rock-salt LuSe by PET-OMat-S (machine-learned potential) => formation energy per atom -1.58 eV atom⁻¹
B3InP2Sb2 in Pm by MACE-MPA-0 (machine-learned potential) => formation energy per atom 0.15 eV atom⁻¹